Calculated properties

Na5LiS6 (Amm2) | DFT-r2SCAN | directionally averaged hole effective mass (harmonic mean): 0.950 m0
tetragonal TiSi5N8 (I-4) | DFT (LDA) | bulk modulus B: 249 GPa
rhombohedral Zn5Mg2O7 (R3m) | rigid-ion Morse (force field) (remark: without LO-TO splitting) | maximum zone-center phonon frequency (no LO-TO splitting): 704 cm^-1
rhombohedral NbTaLi2O6 (R3), under an applied pressure of 6 GPa | DFT-r2SCAN | computed VBM–CBM gap: 4.1 eV
KLaTi2O6 (Amm2) | LAK | computed direct band gap: 3.145 eV
cubic PbCsF3 | PBE+D3(BJ) | bulk modulus B: 41 GPa
trigonal ZnCd2Te3 (P3m1), (0001) in-plane biaxial strain of -2.4% | DFT-PBE | lattice constant a: 4.463 Å | c-axis lattice parameter: 11.45 Å | ρ_calc: 5.660 g/cm³ | mean nearest-neighbour (NN) spacing: 2.748 Å | minimum first-shell distance around Cd: 2.809 Å | maximum distance from Cd to its first-shell neighbors: 2.849 Å
TiHfSe2Te2, 2D form, isotropic in-plane strain of -1% | DFT-PBEsol | electronic DOS in a window of about ±0.2 eV centered on the Fermi energy: 0.366 states/eV per atom | strain energy per atom: 1.750 meV/atom | mean in-plane 2D stress (positive = tensile): -0.689 N/m